Calculated properties

Calculations on RbLiSc2O4 [No. 160] with DFT-r2SCAN yield a formation energy from the elements of -3.0 eV/atom. With DFT-r2SCAN, we obtain for SrZrGe2O7 [C2] a formation energy from the elements of -2.7 eV/atom. Calculations on Ba2Rh3In [R-3m] with DFT-r2SCAN yield a formation energy from the elements of -0.3 eV/atom. Calculations on Ba2SrPt2 [No. 148] with DFT-r2SCAN yield a formation energy from the elements of -0.8 eV/atom. Calculations on PdAc2O4 [No. 139] with DFT-r2SCAN yield a formation energy from the elements of -2.8 eV/atom. Calculations on NdB3O6 [C2/c] with DFT-r2SCAN yield a formation energy from the elements of -3.0 eV/atom. Calculations on Cs2Pd3PtSb4 [P2] with r2SCAN+rVV10 yield a formation energy from the elements of -0.5 eV/atom. Calculations on TaAs (tantalum arsenide) [No. 187] with r2SCAN+rVV10 yield a formation energy from the elements of -0.7 eV/atom.